With r2SCAN, we obtain for trigonal Ge2 Pt2 Rh1 Y1 [P-3m1, trigonal] an electric field gradient (EFG) Vzz at platinum nuclei of 4.85 ×10²¹ V/m² and an asymmetry parameter of the electric field gradient at Pt of 0.00.
Calculations on monoclinic Fe1 Ga1 Sc1 [C2/m, monoclinic] with r²SCAN + spin-orbit coupling yield a Sc orbital magnetic moment (spin quantization axis along [0.05 0 1]) of -0.006 μ_B, a Fe orbital magnetic moment (spin quantization axis along [0.05 0 1]) of 0.052 μ_B, a Ga orbital magnetic moment (spin quantization axis along [0.05 0 1]) of 0.000 μ_B, an orbital magnetic moment of scandium with spins along the b axis of -0.008 μ_B, an orbital magnetic moment of iron with spins along the b axis of 0.052 μ_B and an orbital magnetic moment of gallium with spins along the b axis of 0.002 μ_B.
With r2SCAN, we obtain for triclinic Ga2 Mn1 S3 Se1 [P1, triclinic] a square root of the a-axis mean-square displacement of Mn at 298 K of 0.110 angstrom, an RMS atomic displacement (Mn, b axis, 298 K) of 0.106 angstrom, a root mean square atomic displacement (Mn, ∥ c, 298 K) of 0.116 angstrom, a square root of the a-axis mean-square displacement of Ga at 298 K of 0.103 angstrom, an RMS atomic displacement (Ga, b axis, 298 K) of 0.103 angstrom and a root mean square atomic displacement (Ga, ∥ c, 298 K) of 0.098 angstrom.
Calculations on AuSb2S2 [P21/m] with HSE06 + spin-orbit coupling yield an intrinsic S at T = 300 K (DOS scattering model) of 10 μV K⁻¹, an intrinsic S at T = 600 K (DOS scattering model) of 10 μV K⁻¹ and an intrinsic S at T = 900 K (DOS scattering model) of 7 μV K⁻¹.
Calculations on tantalum on the tellurium site in monoclinic O9 Ta2 Te2 [P21/c, monoclinic] (Wyckoff position 4e (0.46, 0.06, 0.83), at the chemical potential limit most favorable to the defect) with r²SCAN with HSE06 band edges yield a formation energy at the VBM for charge state +1 of -0.57 eV.
Calculations on monolayer BiOI contacted by Cr(110) with r²SCAN+rVV10 with HSE06 band edges (remark: this method failed a lab check: a barrier's change between two contacts, against spectra) yield an electron Schottky barrier of -0.703 eV.
With r2SCAN, we obtain for the 193Ir Mössbauer effect in tetragonal Fe1 Ir2 Ru1 [P4/mmm, tetragonal] a nuclear quadrupole splitting of Ir of 0.77 mm/s, an electric field gradient (EFG) Vzz at iridium nuclei of 5.00 ×10²¹ V/m² and an asymmetry parameter of the electric field gradient at Ir of 0.00.
With r2SCAN, we obtain for orthorhombic Pt1 Si2 Zr1 [Cmcm, orthorhombic] an electric field gradient (EFG) Vzz at platinum nuclei of -12.2 ×10²¹ V/m² and an asymmetry parameter of the electric field gradient at Pt of 0.03.
With r2SCAN, we obtain for PuNF [P4/nmm] a number of 2p electrons per fluorine atom in filled states of 5.5 and a fluorine 2p band centre (filled states only, valence band top at zero) of -6.12 eV.
Calculations on electrons as charge carriers in trigonal Mo2 Te6 W1 [P3m1, trigonal] with r²SCAN + spin-orbit coupling (remark: The undoped crystal's own electrons and holes change the coefficient by 10 μV/K or more up to 10¹⁸ per cm³ at 600 K and up to 10¹⁹ at 900 K, and the second set's often at heavier doping and lower temperature too. Those values hang on the gap, and on giving electrons and holes the same relaxation time. r2SCAN usually makes a gap too narrow. HSE06 gives these bands a gap of 0.87 eV) yield a peak τ-scaled power factor σS²/τ at 300 K of 21 ×10¹⁰ W/(m K² s), a peak τ-scaled power factor σS²/τ at 600 K of 42 ×10¹⁰ W/(m K² s) and a peak τ-scaled power factor σS²/τ at 900 K of 56 ×10¹⁰ W/(m K² s).
Calculations on orthorhombic Co1 Er6 Te2 [Amm2, orthorhombic] with r²SCAN+rVV10 yield a ΔE_hull of 10 meV atom⁻¹.
Calculations on trigonal Ir1 La1 O6 Sr1 [P-31c, trigonal] with HSE06 yield a calculated minimum direct band gap of 0.88 eV.
With r²SCAN+rVV10 with HSE06 band edges, we obtain for MoN(10-10) on top of BiOF(001) (remark: this method failed a lab check: a barrier's change between two metals on one substrate) an electron Schottky barrier of 0.11 eV.
With r²SCAN+rVV10 and r²SCAN, we obtain for triclinic I2 O15 S4 [P1, triclinic] an electron Fröhlich parameter αe of 6.93.
Calculations on rhombohedral Fe1 La1 [R-3m, rhombohedral] with r²SCAN + spin-orbit coupling yield a MAE per unit volume of -0.76 MJ/m³ and a MAE of -0.23 meV per magnetic atom.
With r²SCAN + spin-orbit coupling, we obtain for tetragonal Co1 Cu1 Pt1 [P4/nmm, tetragonal] a m_orb(Co) for M ∥ c of 0.079 μ_B, a m_orb(Pt) for M ∥ c of 0.053 μ_B, a mL(Co) with spins along the a direction of 0.055 μ_B and a mL(Pt) with spins along the a direction of 0.070 μ_B.
Calculations on Zr5Mn4Rh [P4/mmm] with r²SCAN + spin-orbit coupling yield a MAE per unit volume of 0.44 MJ/m³ and a MAE of 0.13 meV per magnetic atom.
Calculations on rhombohedral As2 S4 Sn3 Te2 [R-3m, rhombohedral] with r²SCAN + spin-orbit coupling (remark: The undoped crystal's own electrons and holes change the coefficient by 10 μV/K or more up to 10¹⁸ per cm³ at 300 K, up to 10¹⁹ at 600 K and up to 10²⁰ at 900 K, and the second set's often at heavier doping and lower temperature too. Those values hang on the gap, and on giving electrons and holes the same relaxation time. r2SCAN usually makes a gap too narrow. HSE06 gives these bands a gap of 0.18 eV) yield a Sc (undoped, 300 K) of 61 μV K⁻¹, a Sc (undoped, 600 K) of 158 μV K⁻¹ and a Sc (undoped, 900 K) of 114 μV K⁻¹.
With r2SCAN, we obtain for the 197Au Mössbauer effect in orthorhombic Au1 Ga2 La1 [Cmcm, orthorhombic] a nuclear quadrupole splitting of Au of 0.28 mm/s, an electric field gradient (EFG) Vzz at gold nuclei of 2.41 ×10²¹ V/m² and an asymmetry parameter of the electric field gradient at Au of 0.71.
Calculations on monoclinic Ge4 In1 Ir1 Y4 [C2/m, monoclinic] with r2SCAN yield an electric field gradient (EFG) Vzz at iridium nuclei of 13.9 ×10²¹ V/m², an asymmetry parameter of the electric field gradient at Ir of 0.83, a magnitude of the Ir quadrupole coupling constant of 274 MHz and a position of the highest-frequency peak in the iridium NQR spectrum of 152 MHz.
With HSE06 + spin-orbit coupling, we obtain for monoclinic Br1 Cu1 Te2 [P21/c, monoclinic] a thermoelectric power of the undoped crystal along its least conducting principal axis at 900 K of -8 μV K⁻¹.
Calculations on tetragonal Al1 Mn1 Ni1 Pt1 [I-4m2, tetragonal] with r²SCAN + spin-orbit coupling yield a MAE per unit volume of -0.11 MJ/m³ and a MAE of -0.019 meV per magnetic atom.
With r2SCAN, we obtain for a-Bi0.58Hf0.24Ta0.18Ox (remark: a learned potential made the glass) a DC dielectric constant of 28.820.
Calculations on tetragonal Fe1 Ir1 Rh2 [I4/mmm, tetragonal] with r2SCAN yield a magnitude of the Ir quadrupole coupling constant of 68.4 MHz and a position of the highest-frequency peak in the iridium NQR spectrum of 34.8 MHz.
Calculations on a hydrogen interstitial in cubic ordered Ga0.75Al0.25Sb [P-43m, cubic] with DD-RSH-CAM yield a (1+/1-) defect level above the top of the valence band of 0.44 eV and a (1+/1-) defect level below the bottom of the conduction band of 0.66 eV.
With r2SCAN, we obtain for the 193Ir Mössbauer effect in rhombohedral In6 Ir1 Mg12 [R-3, rhombohedral] a nuclear quadrupole splitting of Ir of -1.05 mm/s, an electric field gradient (EFG) Vzz at iridium nuclei of -6.80 ×10²¹ V/m² and an asymmetry parameter of the electric field gradient at Ir of 0.00.
With r2SCAN, we obtain for hexagonal Hf6 Ir1 Te2 [P-62m, hexagonal] an electric field gradient (EFG) Vzz at iridium nuclei of 29.2 ×10²¹ V/m², an asymmetry parameter of the electric field gradient at Ir of 0.00, a magnitude of the Ir quadrupole coupling constant of 576 MHz and a position of the highest-frequency peak in the iridium NQR spectrum of 288 MHz.
With r²SCAN + spin-orbit coupling, we obtain for orthorhombic C1 Fe2 Ge1 La1 [Cmcm, orthorhombic] a mL(Fe) with spins along the a direction of 0.040 μ_B.
With r²SCAN with HSE06 band edges, we obtain for a missing fluorine atom in orthorhombic Ba3 F10 Hf1 [Cmcm, orthorhombic] (8f site at (0, 0.4, 0.04)) a (0/1-) defect level below the bottom of the conduction band of 0.56 eV.
Calculations on orthorhombic Au1 Mn1 Rb1 S2 [Cmme, orthorhombic] with r²SCAN+rVV10 yield an asymmetry parameter of the electric field gradient at Mn of 0.03.
Calculations on rhombohedral Ag1 Au2 Ca1 Zn4 [R-3m, rhombohedral] with r2SCAN yield an electric field gradient (EFG) Vzz at gold nuclei of 8.73 ×10²¹ V/m², an asymmetry parameter of the electric field gradient at Au of 0.00, a magnitude of the Au quadrupole coupling constant of 115 MHz and a position of the highest-frequency peak in the gold NQR spectrum of 57.7 MHz.
Calculations on orthorhombic ordered Ga0.5Al0.5N [Pmc21, orthorhombic] with r2SCAN (remark: signs depend on the cell's orientation) yield a purely electronic Pockels coefficient r33 of -0.02 pm/V and a purely electronic Pockels coefficient r13 of 0.16 pm/V.